- Ta2PdS6, sheet, +1.6% biaxial strain in its plane: CHGNet 0.3.0 (machine-learned potential) E(ε) − E(0) 3.422 meV per atom, average in-plane stress (tensile positive) 1.007 N/m
- Zn2SnGeO6 (space group C2/m), uniaxial strain ∥ [001]: -1%: r2SCAN E(ε) − E(0) 1.060 meV per atom, uniaxial stress (+ tensile, − compressive) -2.647 GPa
- CdSiAs2 (space group R3m), +2.4% biaxial strain in the (0001) plane: PET-MAD-S 1.6 (machine-learned potential) E(ε) − E(0) 10.10 meV per atom, average in-plane normal stress (+ tensile, − compressive) 2.623 GPa
- Sr2ZrSnO6 (space group I4/m), +0.75% biaxial strain in the (100) plane: MACE-MPA-0 (machine-learned potential) E(ε) − E(0) 1.387 meV per atom, average in-plane normal stress (+ tensile, − compressive) 2.083 GPa
- CuInSe2 (space group Pmn21), -1% biaxial strain in the (010) plane: PBE E(ε) − E(0) 1.540 meV per atom, average in-plane normal stress (+ tensile, − compressive) -0.918 GPa
- rutile magnesium difluoride, -1.2% (001) biaxial strain: PET-OMAD-S (machine-learned potential) E(ε) − E(0) 1.862 meV per atom, average in-plane normal stress (+ tensile, − compressive) -2.294 GPa
- inverse trirutile Cr2TeO6, (001)-plane biaxial strain: +1.5%, cell clamped out of plane: PBE (remark: not the ground state; doubtful) E(ε) − E(0) 5.592 meV per atom
- CdMnTe2 (space group Cm), uniaxial strain ∥ [010]: +2.4%: MACE-MPA-0 (machine-learned potential) E(ε) − E(0) 2.402 meV per atom, uniaxial stress (+ tensile, − compressive) 0.900 GPa
- indium sesquioxide (space group Pbcn), (001)-plane biaxial strain: +1.5%, cell clamped out of plane: MACE-MPA-0 (machine-learned potential) E(ε) − E(0) 6.236 meV per atom, average in-plane normal stress (+ tensile, − compressive) 5.029 GPa
- CoCu (space group P-6m2), +2% uniaxial strain along [11-20]: MEAM (force field) E(ε) − E(0) 2.566 meV per atom, uniaxial stress (+ tensile, − compressive) 3.452 GPa
- GeSi2O6 (space group C2), +1.5% uniaxial deformation along [001], cell otherwise fixed: rigid-ion Morse (force field) E(ε) − E(0) 0.739 meV per atom, uniaxial stress (+ tensile, − compressive) 1.135 GPa
- Al2NP (space group P-4m2), +2.4% (110) biaxial strain: r2SCAN E(ε) − E(0) 10.71 meV per atom, average in-plane normal stress (+ tensile, − compressive) 4.673 GPa